Simulation summary

When Rh4Ni3PtGe4 (P-43m) (at 12 GPa) is calculated with PBEsol, the density of states within about 0.4 eV of the Fermi level is 0.421 states/eV per atom.